r²SCAN gives cubic Ta3Pt2N (space group P4_132, no. 213) a shortest Ta–N distance of 2.20 angstrom and a shortest Pt–Pt distance of 2.65 angstrom.
r²SCAN gives Au5Zn (space group C2/m) an average interband ε₂ between 800 and 2500 nm of 21.
r²SCAN predicts that tetragonal PdGaAl (space group I4mm, no. 107) has a PDOS(EF) of palladium 4d orbitals per eV per atom of Pd of 0.15, a PDOS(EF) of gallium 4s orbitals per eV per atom of Ga of 0.092, a PDOS(EF) of gallium 4p orbitals per eV per atom of Ga of 0.15 and a PDOS(EF) of aluminum 3p orbitals per eV per atom of Al of 0.15.
r²SCAN predicts that rhombohedral Ba2Pt3O8 (space group R-3m, no. 166) has a mean Bader atomic volume of barium of 25.6 Å3, a mean Bader atomic volume of platinum of 14.1 Å3 and a mean Bader atomic volume of oxygen of 13.2 Å3.
r²SCAN+U+rVV10 shifted to the HSE06 gap gives Fe3IBr7 (space group P1) a refractive index at 589 nm for light polarized along a of 2.65, a principal refractive index at 589 nm (16° from b) of 2.96 and a refractive index at 589 nm at 45° to the c axis of 3.03.
HSE gives hexagonal SnV3S6 (space group P6_3/mcm, no. 193) a calculated energy band gap of 0.5 eV.
HSE predicts that Fr2PbBr2Cl2 (space group I4/mmm) has a calculated Eg (direct) of 3.25 eV, a calculated energy gap including spin-orbit interaction of 2.33 eV and a calculated minimum vertical band gap in the presence of SOC of 2.33 eV.
r²SCAN predicts that rhombohedral CaMgAu2 (space group R-3m, no. 166) has a spectral reflectance R(λ) at 450 nm of 65 %, a spectral reflectance R(λ) at 550 nm of 70 %, a spectral reflectance R(λ) at 633 nm of 65 % and a spectral reflectance R(λ) at 650 nm of 66 %.